Calculated properties

Calculations on an O atom (bonded to 2 In and 1 Ga at 1.85 to 2.08 Å) in amorphous InGaZnO₄ with a low mass density of 5.24 g cm⁻³ (defect-free, quenched sample 6) with DFT (r2SCAN) (remark: such values missed their lab check; a learned potential made the glass) yield a quadrupole coupling C_Q of ¹⁷O of 4.49 MHz and a field-gradient asymmetry η of 0.54.